reaction Ir(C2H4)2(acac)* → Ir(C2H4)2* + acac* on Ir(211) precovered with 6.6 CH3 per nm², 1.82 nm² cell, acac: acetylacetonate by rev-vdW-DF2 (remark: this method missed its lab check on clean surfaces' barriers; the barrier may be far too high, as the path may not begin at the reactant's lowest pose; DFT didn't follow the whole path; it binds differently on the clean surface) → TS energy shift, covered minus clean surface, gas-referenced 3.23 eV
amorphous Si₄₄O₆₆ cell representing SiOₓ at x = 1.5, reaction Si-Si + HCl → Si-Cl + H-Si of one molecule with one Si-Si bond, min. found across such bonds by r2SCAN on r2SCAN+rVV10 geometries (remark: barely checked against measurements; the glass is a bond-switching model; probably about 0.2 eV too low, to judge by coupled cluster on molecules) → ETS (vs. free gas + empty glass) 0.98 eV
interstitial O near the interface of amorphous HfO2 on amorphous Al2O3, 3.2 Å into the amorphous HfO2 from interface 2, bonded to 1 Al + 1 Hf + 1 O at charge +2, bonded to 1 Al + 2 Hf at charge -2 by TASK (remark: one site in one model; shallow levels aren't counted; its depth differs with its charge) → energetically favored charge state with the Fermi level at the top of the valence band of amorphous HfO₂ 1 e, equilibrium charge state at EF = EC in a-HfO₂ -2 e
reaction Al(dmap)* → Al* + dmap* on Al-terminated Ni2Al3(10-11), dmap: 1-dimethylamino-2-propoxide by rev-vdW-DF2 (remark: this method missed its lab check; DFT didn't follow the whole path) → barrier height from the adsorbed reactant to the transition state 0.73 eV
amorphous In-Ga-Zn oxide (In:Ga:Zn = 5:1:6), O atom (bonded to 2 In and 2 Zn; 3.95 Å from the defect) at an O vacancy (charge +2; the missing O was bonded to 3 In; nearest metals In at 2.1 Å, In at 2.3 Å, In at 2.4 Å, In at 3.0 Å and In at 3.2 Å) by r²SCAN (remark: such values missed their lab check; a learned potential made the glass) → ¹⁷O NMR quadrupolar coupling parameter C_Q 6.04 MHz, η (EFG) 0.18
gas-phase conversion of NiCl₂ to Ni(CH₃CH₂O)Cl via protonolysis by CH₃CH₂OH with release of HCl by PW6B95-D3(BJ)//ωB97X-D3(BJ) (remark: the same calculation in ωB97M-V missed its lab check on transition metals' reaction enthalpies) → ΔHr(T = 298 K) 50.3 kJ mol⁻¹
β-Ga₂O₃, niobium-for-gallium substitution (Nb_Ga), charge +1, spin 1/2, on the Ga site with 6 O at a mean 2.00 Å, about Cs symmetry, nucleus: O with 2 Ga at 1.88 Å and 1 Nb at 1.97 Å, 1.97 Å from the atom with the most spin by r2SCAN on HSE06 geometries → ¹⁷O quadrupolar coupling constant CQ 4.11 MHz, spin density integrated over the atom's Voronoi cell -0.003 electrons
F at the asymmetric 61.9° grain boundary (1 -5 5)/(-7 -1 1) (Σ17) in fluorite CoSi2, putative ground state, 3.96 solutes/nm² by r²SCAN (remark: not checked against measurements; the solute changed the boundary's structure; a lower structure may exist) → mean segregation energy E_seg per solute atom referenced to the lowest-energy site in bulk CoSi₂ (negative = favorable) -1.81 eV